Relaxed structures from a DFT study of these cases:
- dicarbonyl(cyclopentadienyl)(ethyl)ruthenium adsorbed on a full inhibitor layer of acetylacetone (enol) (bound by Hacac → C5H7O2* + ½ H2; 3.4 per nm²) on bare TiN(100)
- the reaction RuCpEt(CO)2 → Ru(C5H5)Et(CO)* + CO* (RuCpEt(CO)2 = dicarbonyl(cyclopentadienyl)(ethyl)ruthenium) at a full inhibitor layer of acetylacetone (enol) (bound by Hacac → C5H7O2* + ½ H2; 3.4 per nm²) on bare TiN(100)
- the reaction [C5H7O2]* + RuCpEt(CO)2 → Et* + [C5H7O2]Ru(C5H5)(CO)2* (RuCpEt(CO)2 = dicarbonyl(cyclopentadienyl)(ethyl)ruthenium) at a full inhibitor layer of acetylacetone (enol) (bound by Hacac → C5H7O2* + ½ H2; 3.4 per nm²) on bare TiN(100)
- the reaction RuCpEt(CO)2 → Ru(C5H5)(CO)2* + Et* (RuCpEt(CO)2 = dicarbonyl(cyclopentadienyl)(ethyl)ruthenium) at a full inhibitor layer of acetylacetone (enol) (bound by Hacac → C5H7O2* + ½ H2; 3.4 per nm²) on bare TiN(100)
- dicarbonyl(cyclopentadienyl)(ethyl)ruthenium adsorbed on a full inhibitor layer of acetylacetone (enol) (bound by Hacac → C5H7O2* + ½ H2; 3.4 per nm²), less one molecule per cell, on bare TiN(100)
- the reaction RuCpEt(CO)2 → Ru(C5H5)(CO)2* + Et* (RuCpEt(CO)2 = dicarbonyl(cyclopentadienyl)(ethyl)ruthenium) at a full inhibitor layer of acetylacetone (enol) (bound by Hacac → C5H7O2* + ½ H2; 3.4 per nm²), less one molecule per cell, on bare TiN(100)
- the reaction RuCpEt(CO)2 → Ru(C5H5)Et(CO)* + CO* (RuCpEt(CO)2 = dicarbonyl(cyclopentadienyl)(ethyl)ruthenium) at a full inhibitor layer of acetylacetone (enol) (bound by Hacac → C5H7O2* + ½ H2; 3.4 per nm²), less one molecule per cell, on bare TiN(100)
- the reaction [C5H7O2]* + RuCpEt(CO)2 → [C5H7O2]Ru(C5H5)Et(CO)* + CO (RuCpEt(CO)2 = dicarbonyl(cyclopentadienyl)(ethyl)ruthenium) at a full inhibitor layer of acetylacetone (enol) (bound by Hacac → C5H7O2* + ½ H2; 3.4 per nm²), less one molecule per cell, on bare TiN(100)

They can include metastable forms and reference structures, such as a clean host or a free molecule. Learned potentials proposed many of the starting structures, and made any amorphous part.

A slab (C34H45N80O12RuTi80), relaxed in r2SCAN+rVV10 with the first 80 atoms held:
252
Lattice="13.3585 0 0 0 13.3585 0 0 0 27.5" pbc="T T F"
N 0 0 6
N 6.679 0 6
Ti 4.676 0.668 6
Ti 11.355 0.668 6
N 2.672 1.336 6
N 9.351 1.336 6
Ti 0.668 2.004 6
Ti 7.347 2.004 6
N 5.343 2.672 6
N 12.023 2.672 6
Ti 3.34 3.34 6
Ti 10.019 3.34 6
N 1.336 4.008 6
N 8.015 4.008 6
Ti 6.011 4.676 6
Ti 12.691 4.676 6
N 4.008 5.343 6
N 10.687 5.343 6
Ti 2.004 6.011 6
Ti 8.683 6.011 6
N 0 6.679 6
N 6.679 6.679 6
Ti 4.676 7.347 6
Ti 11.355 7.347 6
N 2.672 8.015 6
N 9.351 8.015 6
Ti 0.668 8.683 6
Ti 7.347 8.683 6
N 5.343 9.351 6
N 12.023 9.351 6
Ti 3.34 10.019 6
Ti 10.019 10.019 6
N 1.336 10.687 6
N 8.015 10.687 6
Ti 6.011 11.355 6
Ti 12.691 11.355 6
N 4.008 12.023 6
N 10.687 12.023 6
Ti 2.004 12.691 6
Ti 8.683 12.691 6
Ti 0 0 8.112
Ti 6.679 0 8.112
N 4.676 0.668 8.112
N 11.355 0.668 8.112
Ti 2.672 1.336 8.112
Ti 9.351 1.336 8.112
N 0.668 2.004 8.112
N 7.347 2.004 8.112
Ti 5.343 2.672 8.112
Ti 12.023 2.672 8.112
N 3.34 3.34 8.112
N 10.019 3.34 8.112
Ti 1.336 4.008 8.112
Ti 8.015 4.008 8.112
N 6.011 4.676 8.112
N 12.691 4.676 8.112
Ti 4.008 5.343 8.112
Ti 10.687 5.343 8.112
N 2.004 6.011 8.112
N 8.683 6.011 8.112
Ti 0 6.679 8.112
Ti 6.679 6.679 8.112
N 4.676 7.347 8.112
N 11.355 7.347 8.112
Ti 2.672 8.015 8.112
Ti 9.351 8.015 8.112
N 0.668 8.683 8.112
N 7.347 8.683 8.112
Ti 5.343 9.351 8.112
Ti 12.023 9.351 8.112
N 3.34 10.019 8.112
N 10.019 10.019 8.112
Ti 1.336 10.687 8.112
Ti 8.015 10.687 8.112
N 6.011 11.355 8.112
N 12.691 11.355 8.112
Ti 4.008 12.023 8.112
Ti 10.687 12.023 8.112
N 2.004 12.691 8.112
N 8.683 12.691 8.112
N -0.001 0.003 10.239
Ti 4.657 0.653 10.229
Ti 11.319 0.657 10.213
Ti 0.697 2.008 10.226
Ti 7.375 1.989 10.233
N 5.344 2.672 10.239
N 12.021 2.674 10.239
Ti 3.304 3.34 10.222
Ti 9.982 3.346 10.234
Ti 6.051 4.687 10.219
Ti 12.724 4.69 10.23
N 4.008 5.341 10.239
N 10.687 5.339 10.247
Ti 1.98 6.021 10.23
Ti 8.667 6.029 10.231
Ti 11.343 7.347 10.227
Ti 4.665 7.354 10.225
N 9.357 8.012 10.233
Ti 0.692 8.662 10.227
Ti 7.375 8.658 10.216
N 12.025 9.349 10.236
N 5.345 9.356 10.242
Ti 3.314 10.035 10.227
Ti 9.996 10.018 10.215
Ti 6.008 11.373 10.248
Ti 12.696 11.351 10.225
Ti 2.032 12.681 10.226
Ti 8.693 12.689 10.236
N 6.679 0.002 10.258
N 2.676 1.333 10.258
N 9.352 1.335 10.262
N 1.333 4.012 10.265
N 8.014 4.009 10.269
N 6.671 6.684 10.257
N 13.351 6.684 10.268
N 2.676 8.017 10.264
N 1.33 10.686 10.261
N 8.005 10.687 10.253
N 4.015 12.019 10.269
N 10.689 12.014 10.255
Ti 5.341 2.673 12.206
Ti 12.03 2.674 12.209
Ti 10.681 5.347 12.241
Ti 4.01 5.354 12.214
Ti 5.338 9.352 12.22
Ti 12.022 9.353 12.215
Ti 13.357 13.35 12.216
Ti 6.691 0.003 12.332
N 4.695 0.681 12.306
N 11.384 0.671 12.299
N 0.649 1.991 12.349
N 7.339 2.009 12.324
N 3.357 3.352 12.328
N 10.031 3.351 12.349
N 5.981 4.671 12.317
N 12.668 4.671 12.339
N 2.018 6.009 12.312
N 8.685 6.013 12.299
N 4.672 7.351 12.319
N 11.357 7.354 12.302
N 0.651 8.688 12.299
N 7.347 8.685 12.312
N 3.351 10.02 12.296
N 10.022 9.999 12.303
Ti 8.012 10.666 12.321
N 6.014 11.343 12.348
N 12.687 11.357 12.322
N 1.984 12.697 12.3
N 8.678 12.679 12.303
Ti 2.664 1.347 12.399
Ti 9.363 1.345 12.402
Ti 1.336 4.014 12.423
Ti 7.987 4.003 12.435
Ti 0.009 6.675 12.435
Ti 6.678 6.685 12.41
Ti 2.67 8.023 12.43
Ti 1.326 10.683 12.422
Ti 4.004 12.028 12.434
Ti 10.678 12.021 12.393
Ti 9.362 8.021 12.475
O 2.872 1.252 14.346
O 9.641 1.19 14.352
O 7.781 4.038 14.424
O 1.241 4.051 14.404
O 6.644 6.707 14.36
O 13.346 6.695 14.421
O 2.667 8.088 14.37
O 1.321 10.644 14.361
O 10.671 11.923 14.354
O 3.987 11.997 14.413
O 6.825 0.163 14.498
O 8.002 10.511 14.489
H 10.909 6.07 14.576
C 9.608 7.817 14.601
H 9.185 5.715 14.776
H 10.355 8.563 14.904
H 5.113 2.977 15.007
H 11.726 3.101 14.981
C 9.971 6.414 15.047
H 8.658 8.133 15.036
C 10.539 1.343 15.245
C 3.708 1.406 15.298
H 3.456 3.541 15.254
H 10.054 3.423 15.393
C 8.035 11.078 15.531
C 11.047 12.285 15.507
C 7.269 13.119 15.523
H 0.604 1.873 15.645
C 4.188 2.803 15.577
C 10.888 2.757 15.603
C 0.694 4.006 15.552
C 7.42 4.148 15.64
C 13.134 6.351 15.625
C 6.605 6.524 15.615
C 2.526 8.236 15.624
C 1.505 10.536 15.613
C 4.191 12.353 15.614
C 11.165 0.275 15.891
C 4.184 0.337 16.047
H 8.004 2.109 15.956
H 3.856 6.616 16.037
H 11.903 8.05 16.032
H 5.504 8.325 15.952
H 12.187 10.542 15.952
H 0.332 12.279 16
H 10.143 6.3 16.126
C 0.03 5.076 16.156
C 6.88 5.3 16.231
C 2.003 9.383 16.236
H 4.362 10.309 16.171
C 0.813 2.712 16.312
C 6.274 7.732 16.448
C 11.419 11.159 16.427
C 1.18 11.751 16.435
H 2.021 12.45 16.404
C 7.659 2.96 16.535
H 2.184 6.312 16.476
C 2.968 7.076 16.473
H 7.161 8.368 16.525
H 4.451 2.948 16.626
H 11.217 2.859 16.638
C 12.603 7.403 16.556
H 10.534 10.535 16.557
C 4.552 11.291 16.591
H 1.837 2.578 16.667
H 11.718 0.493 16.797
H 5.632 11.388 16.806
H 0.074 8.029 16.892
H 4.693 0.545 16.981
Ru 7.886 12.188 16.951
H 6.752 2.686 17.078
H 0.147 2.683 17.172
H 13.056 4.916 17.175
H 8.417 3.209 17.284
H 6.727 5.253 17.303
H 2.044 9.406 17.318
H 12.12 6.965 17.428
H 11.768 11.497 17.401
H 3.169 7.368 17.503
H 5.95 7.467 17.454
H 4.018 11.41 17.536
H 0.978 11.505 17.477
H 10.293 12.963 18.633
C 9.271 12.644 18.749
C 8.135 0.133 18.828
H 8.147 1.21 18.769
H 9.418 10.416 18.821
C 8.806 11.305 18.855
C 7.389 11.329 19.042
C 6.975 12.68 19.024
H 5.962 13.034 19.133
H 6.748 10.469 19.161

A slab (C25H35N80O10Ti80), relaxed in r2SCAN+rVV10 with the first 80 atoms held:
230
Lattice="13.3585 0 0 0 13.3585 0 0 0 25" pbc="T T F"
N 0 0 6
N 6.679 0 6
Ti 4.676 0.668 6
Ti 11.355 0.668 6
N 2.672 1.336 6
N 9.351 1.336 6
Ti 0.668 2.004 6
Ti 7.347 2.004 6
N 5.343 2.672 6
N 12.023 2.672 6
Ti 3.34 3.34 6
Ti 10.019 3.34 6
N 1.336 4.008 6
N 8.015 4.008 6
Ti 6.011 4.676 6
Ti 12.691 4.676 6
N 4.008 5.343 6
N 10.687 5.343 6
Ti 2.004 6.011 6
Ti 8.683 6.011 6
N 0 6.679 6
N 6.679 6.679 6
Ti 4.676 7.347 6
Ti 11.355 7.347 6
N 2.672 8.015 6
N 9.351 8.015 6
Ti 0.668 8.683 6
Ti 7.347 8.683 6
N 5.343 9.351 6
N 12.023 9.351 6
Ti 3.34 10.019 6
Ti 10.019 10.019 6
N 1.336 10.687 6
N 8.015 10.687 6
Ti 6.011 11.355 6
Ti 12.691 11.355 6
N 4.008 12.023 6
N 10.687 12.023 6
Ti 2.004 12.691 6
Ti 8.683 12.691 6
Ti 0 0 8.112
Ti 6.679 0 8.112
N 4.676 0.668 8.112
N 11.355 0.668 8.112
Ti 2.672 1.336 8.112
Ti 9.351 1.336 8.112
N 0.668 2.004 8.112
N 7.347 2.004 8.112
Ti 5.343 2.672 8.112
Ti 12.023 2.672 8.112
N 3.34 3.34 8.112
N 10.019 3.34 8.112
Ti 1.336 4.008 8.112
Ti 8.015 4.008 8.112
N 6.011 4.676 8.112
N 12.691 4.676 8.112
Ti 4.008 5.343 8.112
Ti 10.687 5.343 8.112
N 2.004 6.011 8.112
N 8.683 6.011 8.112
Ti 0 6.679 8.112
Ti 6.679 6.679 8.112
N 4.676 7.347 8.112
N 11.355 7.347 8.112
Ti 2.672 8.015 8.112
Ti 9.351 8.015 8.112
N 0.668 8.683 8.112
N 7.347 8.683 8.112
Ti 5.343 9.351 8.112
Ti 12.023 9.351 8.112
N 3.34 10.019 8.112
N 10.019 10.019 8.112
Ti 1.336 10.687 8.112
Ti 8.015 10.687 8.112
N 6.011 11.355 8.112
N 12.691 11.355 8.112
Ti 4.008 12.023 8.112
Ti 10.687 12.023 8.112
N 2.004 12.691 8.112
N 8.683 12.691 8.112
N 0.001 0.002 10.246
N 6.679 0.005 10.24
Ti 11.324 0.65 10.224
Ti 4.643 0.662 10.215
Ti 0.698 2.008 10.235
Ti 7.376 2.013 10.229
N 5.344 2.675 10.236
N 12.024 2.669 10.24
Ti 3.308 3.339 10.229
Ti 9.989 3.334 10.232
Ti 6.046 4.692 10.225
Ti 12.725 4.682 10.223
N 4.007 5.342 10.243
N 10.688 5.338 10.243
Ti 1.976 6.02 10.23
Ti 8.654 5.996 10.22
Ti 11.376 7.341 10.223
Ti 4.669 7.352 10.231
N 9.356 8.013 10.236
Ti 0.686 8.672 10.228
Ti 7.34 8.655 10.208
N 5.336 9.353 10.237
N 12.027 9.35 10.239
Ti 3.315 10.027 10.228
Ti 10.024 10.046 10.207
N 8.007 10.688 10.235
Ti 5.988 11.361 10.222
Ti 12.694 11.352 10.234
Ti 2.027 12.68 10.231
Ti 8.71 12.703 10.214
N 2.672 1.333 10.263
N 9.354 1.337 10.26
N 1.336 4.009 10.27
N 8.015 4.006 10.268
N 6.671 6.681 10.259
N 13.356 6.683 10.263
N 2.674 8.015 10.265
N 1.33 10.687 10.268
N 4.009 12.018 10.26
N 10.695 12.021 10.258
Ti 5.354 2.674 12.207
Ti 12.028 2.668 12.213
Ti 10.686 5.349 12.218
Ti 4.01 5.355 12.219
Ti 9.345 8.019 12.21
Ti 5.346 9.35 12.222
Ti 12.014 9.356 12.224
Ti 8.015 10.685 12.208
Ti 0.001 13.345 12.228
Ti 6.683 13.355 12.219
N 4.703 0.672 12.298
N 11.381 0.669 12.322
N 3.358 3.348 12.335
N 10.038 3.348 12.342
N 5.988 4.673 12.332
N 12.667 4.668 12.327
N 2.018 6.007 12.31
N 8.704 6.022 12.325
N 4.677 7.35 12.331
N 0.65 8.69 12.301
N 7.353 8.707 12.339
N 3.352 10.019 12.301
N 10.005 9.999 12.333
N 6.034 11.35 12.35
N 12.686 11.356 12.341
N 1.991 12.696 12.321
N 8.658 12.678 12.32
Ti 2.67 1.345 12.388
Ti 9.344 1.34 12.39
N 0.655 1.99 12.366
N 7.33 1.99 12.356
Ti 1.336 4.016 12.432
Ti 8.009 4.014 12.432
Ti 0.001 6.68 12.415
Ti 6.683 6.68 12.415
N 11.328 7.357 12.353
Ti 2.665 8.02 12.427
Ti 1.326 10.677 12.431
Ti 3.997 12.026 12.392
Ti 10.664 12.024 12.406
O 3 1.234 14.402
O 9.601 1.184 14.374
O 1.244 4.076 14.421
O 7.892 4.055 14.421
O 6.753 6.721 14.379
O 13.334 6.666 14.372
O 2.671 8.066 14.374
O 1.378 10.627 14.386
O 10.61 11.888 14.414
O 4.122 11.983 14.401
H 11.894 2.946 14.844
H 5.265 3.211 14.828
C 4.013 1.477 15.126
H 3.551 3.576 15.107
C 10.528 1.345 15.225
H 10.25 3.475 15.203
C 4.812 12.479 15.344
C 4.369 2.92 15.397
H 6.384 11.052 15.417
C 11.012 2.746 15.472
C 11.023 12.29 15.545
C 0.77 4.083 15.601
C 13.12 6.384 15.588
C 6.914 6.594 15.631
C 2.745 8.304 15.617
C 1.802 10.632 15.583
C 4.832 0.48 15.683
C 7.618 4.187 15.653
H 0.753 1.956 15.796
H 2.123 12.713 15.782
C 11.116 0.279 15.922
H 7.67 2.065 15.901
H 11.551 7.792 15.898
H 4.119 6.712 15.99
H 12.211 10.582 16.012
H 5.833 8.375 16.116
C 5.665 11.506 16.106
C 0.095 5.162 16.189
H 7.58 8.519 16.236
C 2.395 9.526 16.213
C 7.236 5.39 16.267
C 1.611 11.92 16.332
H 0.552 12.187 16.346
H 5.557 0.794 16.424
C 0.977 2.83 16.412
H 4.637 3.073 16.445
C 12.467 7.467 16.401
C 6.736 7.851 16.438
H 13.138 8.33 16.436
H 11.352 2.894 16.498
C 7.762 2.958 16.518
H 2.468 6.39 16.498
C 3.243 7.163 16.462
H 5.024 10.699 16.47
C 11.451 11.204 16.492
H 2.027 2.74 16.703
H 10.591 10.559 16.691
H 11.694 0.514 16.808
H 6.199 11.962 16.938
H 8.752 2.935 16.982
H 13.161 5.039 17.224
H 0.368 2.822 17.315
H 7.025 2.948 17.321
H 7.188 5.383 17.349
H 2.599 9.624 17.272
H 12.234 7.152 17.417
H 11.832 11.588 17.437
H 1.987 11.874 17.354
H 3.485 7.467 17.48
H 6.691 7.661 17.51
